Calculated properties

AlB2-type manganese diboride, neutral V_{Mn} center, 24-atom cell, B-rich growth conditions; MACE-MPA-0 (machine-learned potential); E_f: 0.7 eV
Al₂CS [#156]; PBEsol; reciprocal of the direction-averaged inverse hole effective mass: 0.525 m_0; GH: 59.12 GPa; VRH-averaged elastic modulus E: 147.3 GPa; second-order elastic constant C11: 221.8 GPa; second-order elastic constant C12: 69.77 GPa
Na₂MgSeS [#24]; PBEsol; ε(0): 7
GeSiN₂O [#8], neutral V_{Ge} center, periodic cell with 30 atoms; RPBE; total spin magnetic moment of the cell: 4 μ_B; largest local magnetic moment (spin contribution): 0.852 μ_B